Computed values

r²SCAN predicts that the (001) surface of perovskite SrHfS3 (Pnma) has a surface formation energy of 0.67 J m-2.